Calculated properties

rhombohedral Nb3Ru4Ga (R-3m), neutral niobium-on-gallium antisite, relative to the pure elements, supercell of 32 atoms
functional: optPBE-vdW
remark: doubtful: it includes the strain energy of another functional's geometry
defect formation energy: 1.36 eV

orthorhombic Ir2AuZn4 (Cmmm), substitutional cadmium impurity at the zinc site (11-fold site), on 1 of 16 sublattice sites
functional: r2SCAN+SOC
remark: doubtful: it includes the strain energy of another functional's geometry
substitution energy: 0.65 eV